Simulation summary

With DFT-r2SCAN, we obtain for W2RuB2 in Immm a mean atoms-in-molecules (AIM) basin volume for W of 13.2 Å3, a mean atoms-in-molecules (AIM) basin volume for Ru of 13.9 Å3 and a mean atoms-in-molecules (AIM) basin volume for B of 7.8 Å3.
With DFT-r2SCAN, we obtain for Cu2CdSiSe2S2 in Fmm2 a bulk elastic modulus of 74 GPa.
Calculations on InZr5S8 in C2/m with DFT-r2SCAN yield a nearest-neighbour bond length d(Zr–S) of 2.55 Å and a nearest-neighbour bond length d(In–S) of 3.51 Å.
Calculations on Ca2Rh3Al9 in Cmcm with DFT-r2SCAN yield a (ρλ)_max (worst transport axis) of 35.1 ×10⁻¹⁶ Ω m².
Calculations on C12H12Cu3N8 in P-1 with r2SCAN+rVV10 yield a μ_0M of 0.034 T.
With r2SCAN+rVV10, we obtain for BiOF in Pnma a mean atoms-in-molecules (AIM) basin volume for Bi of 17.2 Å3, a mean atoms-in-molecules (AIM) basin volume for O of 12.4 Å3 and a mean atoms-in-molecules (AIM) basin volume for F of 13.1 Å3.
With r2SCAN+rVV10, we obtain for PdBiSb in F-43m a modulus of rigidity of 21.3 GPa, an E of 59.3 GPa, a transverse contraction ratio of 0.39, a mass density of 9.79 g cm⁻³, a bulk modulus of 92.5 GPa and an elastic anisotropy (universal index) of 1.1.
With DFT-r2SCAN, we obtain for Ca2PdAs in P21/m a CIELAB lightness L* of 72, a CIE 1976 a* coordinate of -5, a CIE b* of 4 and a chroma in the CIE L*a*b* colour space of 6.